Computed values

| Compound | Symmetry | Case | Functional | Remark | Result |
|---|---|---|---|---|---|
| α-cristobalite SiO2(101) surface with 4.9 single silanol groups per nm² | - | band of the antisymmetric deformation of CH3 bonded to Si (6 modes per cell) at the reacting site before the step O-SiMe3* + SiH(NMe2)3 → O-SiH(NMe2)2* + SiMe3(NMe2) (earlier: SiMe3(NMe2) binds at O-H and loses NMe2 as HNMe2), 1.6 nm² supercell | r2SCAN+rVV10 | such values missed their lab check in r2SCAN+rVV10 | harmonic vibrational frequency (intensity-weighted average) 1455 cm^-1; harmonic frequency with H replaced by D 1049 cm^-1 |
| amine-functionalized monoclinic HfO2(001) (3.8 bridging NH2 per nm², 3.8 bridging OH per nm²) | - | band of the Mo-O stretch of O bonded to Mo (one mode per cell) at the reacting site after the step N-H* + MoO2Cl2 → N-MoO2Cl* + HCl, 1.1 nm² supercell | r2SCAN+rVV10 | such values missed their lab check in r2SCAN+rVV10; the product may have lower forms | harm. freq. 1019 cm^-1; harmonic frequency with H replaced by D 1017 cm^-1 |
| amorphous InGaZnO4 with 6.9 OH per nm² | - | band of the skeletal bend at OH bonded to Ga and In (mixed with the skeletal bend at C bonded to three C and N; In-O stretch of OH bonded to Ga and In; one mode per cell) at the reacting site before the step O-H* + O-SiH2(NHtBu)* → (O)2SiH2* + tBuNH2 (earlier: SiH2(NHtBu)2 binds at O-H and loses NHtBu as tBuNH2), 1.2 nm² cell | r2SCAN+rVV10 | such values missed their lab check in r2SCAN+rVV10; one small patch, and a learned potential made the glass; less sure, as it couples to atoms that were held | harm. freq. 365 cm^-1; harmonic frequency with H replaced by D 317 cm^-1 |
| gallium nitride (GaN) | - | Be_Ga-Be_Ga pair, charge -1, Cs symmetry, local vibrational mode: the 3rd highest of 9, mainly a stretch of N-Be, in a phonon gap | r²SCAN | its lab check passed, but had no case like this | harm. freq. 517 cm^-1; mode wavenumber in the harmonic approximation (one N 1.84 Å from the defect's Be labelled as ¹⁵N rather than ¹⁴N) 509 cm^-1 |
| H-covered Si(111) | - | band of the bend of GeH bonded to three Si (4 modes per cell) at the reacting site before the step H* + H* → H2(g) (at two neighbouring top atoms (Ge-H and Ge-H)), 1.2 nm² cell | rev-vdW-DF2 | - | harmonic vibrational frequency (intensity-weighted average) 552 cm^-1 |
| bixbyite indium oxide | Ia-3 | Ga_In-O_i pair, charge +1, C1 symmetry, local vibrational mode: the only one, mainly a stretch of O-O | HSE06 at r2SCAN's lattice | its lab check passed, but had no case like this | harm. freq. 1262 cm^-1 |
| α-Al2O3(0001) (hydroxylated, bridging OH: 15.3 nm⁻²) | - | band of the bend of OH bonded to two Al and Zn (mixed with the bend of OH bonded to two Al; the highest in wavenumber of 3 such; one mode per cell) at the reacting site after the step O-SiMe3* + ZnEt2 → O-ZnEt* + SiMe3Et (earlier: SiMe3(NMe2) binds at O-H and loses NMe2 as HNMe2), 1.4 nm² supercell | rev-vdW-DF2 | such values missed their lab check in r2SCAN+rVV10; the product may have lower forms | harm. freq. 1104 cm^-1 |
| pristine Mo(110) | - | band of the rock of CH3 bonded to C (mixed with the wag of CH2 bonded to C and three Mo; C-C stretch of CH3 bonded to C; the higher in wavenumber of 2 such; one mode per cell) at the reacting site before the step Et* → CH2=CH2* + H* (earlier: Et is adsorbed alone), 1.1 nm² supercell | rev-vdW-DF2 | such values missed their lab check in r2SCAN+rVV10 | harm. freq. 1018 cm^-1 |
| germanium (Ge) | - | Si_Ge-O_i pair, at the measured lattice, charge 0, Cs symmetry, local vibrational mode: the highest of 4, shared by the defect's O and Si | RPBE | - | harmonic frequency calculated in the 64-atom host supercell with one k-point 957 cm^-1 |
| β-Si3N4(0001) functionalized with NH2 at 6.0/nm² and NH at 6.0/nm² | - | band of the Si-N stretch of NH2 bonded to Si (one mode per cell) at the reacting site before the step N-Hf(NH2)(NMe2)2* + NH3 → N-Hf(NH2)2(NMe2)* + HNMe2 (earlier: Hf(NMe2)4 binds at N-H and loses NMe2 as HNMe2, then NH3 replaces the grafted group's NMe2 with NH2, releasing HNMe2), 1.5 nm² supercell | rev-vdW-DF2 | such values missed their lab check in r2SCAN+rVV10 | harm. freq. 842 cm^-1 |
| fluorinated wurtzite ZnO(0001), with 5.6 bridging F per nm² | - | band of the symmetric Zn-F stretch of F bonded to three Zn (6 modes per cell), 1.1 nm² supercell | r2SCAN+rVV10 | such values missed their lab check in r2SCAN+rVV10; the slab has an unscreened polarization field; less sure, as it couples to atoms that were held | harmonic vibrational frequency (intensity-weighted average) 365 cm^-1 |
| 4H-silicon carbide | - | O_C-Ti_Si pair, 4H polytype, charge -1, Cs symmetry, local vibrational mode: the only one, in a phonon gap | HSE06 at r2SCAN's lattice | its lab check passed, but had no case like this | harm. freq. 649 cm^-1 |
| zinc-blende ZnS | F-43m | interstitial H, charge -1, C2v symmetry, local vibrational mode: the 2nd highest of 3 | RPBE at r2SCAN's lattice | - | harmonic frequency calculated in the 64-atom host supercell with one k-point 1029 cm^-1 |
| Ru(0001), with a quarter layer of O in hcp hollows (2×2) | - | gain peak (mostly the antisymmetric C-H stretch of CH3 bonded to Pt) in the infrared difference spectrum (after less before, reacting groups only, field normal to the surface, 20 cm-1 line width) of the step Pt(MeCp)Me3 → Pt(MeCp)Me2* + Me*, 1.0 nm² supercell | r2SCAN+rVV10 | such values missed their lab check in r2SCAN+rVV10; the product may have lower forms | harm. freq. 3091 cm^-1 |